Computed values

## RaAu2F12 (No. 115)
r2SCAN+rVV10 results
electron effective mass in the ab plane: 2.9 m0
electron effective mass me* along the c direction: 0.83 m0

## DyAg5F8 (No. 82)
DFT-r2SCAN results
electron effective mass in the ab plane: 0.52 m0
electron effective mass me* along the c direction: 0.46 m0

## La2ScTaO7 (No. 74)
DFT-r2SCAN results
effective electron mass in the b direction: 0.96 m0
electron effective mass me* along the c direction: 2.0 m0
electron effective mass along a: 3.3 m0

## YSe2 (No. 14)
DFT-r2SCAN results
effective electron mass in the b direction: 0.31 m0
electron effective mass me* along the c direction: 0.38 m0
electron effective mass along a: 0.61 m0

## LaZnAsSe (No. 166)
r2SCAN+rVV10 results
electron effective mass in the ab plane: 0.11 m0

## Rb3YNb2O8 (P-3m1)
DFT-r2SCAN results
electron effective mass in the ab plane: 0.90 m0
electron effective mass me* along the c direction: 2.1 m0

## CuIn2Se3I (No. 8)
r2SCAN+rVV10 results
conduction-band effective mass 5° off the bc-plane normal: 0.18 m0
electron effective mass perpendicular to that direction: 0.14 m0

## CuMgP2O7 (No. 2)
DFT-r2SCAN results
electron effective mass at 7° from the normal to the ac plane: 13 m0

## Fr4PoSe (No. 123)
r2SCAN+rVV10 results
electron effective mass in the ab plane: 0.27 m0
electron effective mass me* along the c direction: 0.26 m0

## C10H12ClCuNO4 (No. 2)
r2SCAN+rVV10 results
electron effective mass at 15° from the a axis: 26 m0

## Tl2Ni(CN)4 (No. 14)
DFT-r2SCAN results
effective electron mass in the b direction: 0.38 m0
electron effective mass along a: 1.3 m0
electron effective mass perpendicular to the ab plane: 16 m0

## Ni3OF5 (No. 10)
r2SCAN+U results
effective electron mass in the b direction: 4.5 m0
electron effective mass along a: 11 m0